When cubic Ga4AsP3 (space group P-43m) is calculated with r2SCAN meta-GGA (remark: doubtful: it includes the strain energy of another functional's geometry), the energy of formation is -0.49 eV/atom. We ran r2SCAN meta-GGA on rhombohedral VMn2AlO6 (space group R3) (remark: not the ground state; doubtful: it includes the strain energy of another functional's geometry) and found that its energy of formation is -2.49 eV/atom. When monoclinic WMoS4 (space group Pm) is calculated with r2SCAN meta-GGA (remark: doubtful: it includes the strain energy of another functional's geometry), the energy of formation is -0.76 eV/atom. We ran PBEsol+D3 on MgGa2O4 (space group R3m) (remark: doubtful: it includes the strain energy of another functional's geometry) and found that its energy of formation is -2.31 eV/atom. When GaAl4Sb5 (space group Cm) is calculated with WC (remark: doubtful: it includes the strain energy of another functional's geometry), the energy of formation is -0.14 eV/atom. We ran rVV10 on trigonal TaSn4S10 (space group P-3m1) and found that its energy of formation is -0.60 eV/atom. We ran rSCAN on hexagonal hafnium(IV) carbide (HfC) (space group P63/mmc) (remark: doubtful: it includes the strain energy of another functional's geometry) and found that its energy of formation is -0.92 eV/atom. Experiment gives HfC (B1, Fm-3m) a formation enthalpy of -230.3 kJ/mol (298 K). We ran DFT (PBEsol) on trigonal SbGaPAs (space group P3m1) and found that its energy of formation is 0.03 eV/atom. We ran DFT-LDA on tetragonal MgHg2N2 (space group I4/mcm) (remark: doubtful: it includes the strain energy of another functional's geometry) and found that its energy of formation is 1.01 eV/atom. When monoclinic NiP2TiSe6 (space group C2) is calculated with rev-vdW-DF2, the energy of formation is -0.34 eV/atom. When hexagonal CoCu3 (space group P63/mmc) is calculated with DFT-LDA (remark: doubtful: it includes the strain energy of another functional's geometry), the energy of formation is 0.21 eV/atom. When WNbO4 (space group P-421m) is calculated with DFT (PBEsol), the energy of formation is -2.29 eV/atom. We ran SCAN on PtMoSe3Te (space group P3m1) (remark: doubtful: it includes the strain energy of another functional's geometry) and found that its energy of formation is -0.30 eV/atom. When GeTiO2Te (space group I4mm) is calculated with DFT (PBE) (remark: doubtful: it includes the strain energy of another functional's geometry), the energy of formation is -1.49 eV/atom. When orthorhombic TaHf2NbSi4 (space group Pmmm) is calculated with r2SCAN meta-GGA (remark: doubtful: it includes the strain energy of another functional's geometry), the energy of formation is -0.34 eV/atom. When cubic Ca2HgSb (space group Fm-3m) is calculated with DFT (PBE) (remark: doubtful: it includes the strain energy of another functional's geometry), the energy of formation is -0.72 eV/atom. We ran DFT (PBEsol) on monoclinic ZrTaPd2Si4 (space group Pm) and found that its energy of formation is -0.48 eV/atom. When rhombohedral MgSnSb2 (space group R3m) is calculated with LDA+SOC, the energy of formation is -0.06 eV/atom. We ran r2SCAN meta-GGA on tetragonal Au4TiS4 (space group I-42m) (remark: doubtful: it includes the strain energy of another functional's geometry) and found that its energy of formation is -0.30 eV/atom. When tetragonal FeCoPt3Ni3 (space group P-4m2) is calculated with DFT (PBEsol), the energy of formation is -0.10 eV/atom. When orthorhombic Ni5AuSn2 (space group Amm2) is calculated with PET-OMat-S (machine-learned potential), the energy of formation is -0.11 eV/atom. We ran MACE-MPA-0 (machine-learned potential) on cubic Cr3InN (space group Pm-3m) and found that its energy of formation is -0.10 eV/atom. When B3 zinc monoxide is calculated with vdW-DF, the energy of formation is -1.69 eV/atom. When ZnO (P63mc) is measured, the formation enthalpy is -1.8039 eV/atom (298 K). When trigonal VMn2 (space group P-3m1) is calculated with RPBE (remark: doubtful: it includes the strain energy of another functional's geometry), the energy of formation is 0.20 eV/atom.